Calculated properties

Al4PN3 (No. 215) was studied in DFT-LDA, where its formation energy equals -1.2 eV/atom.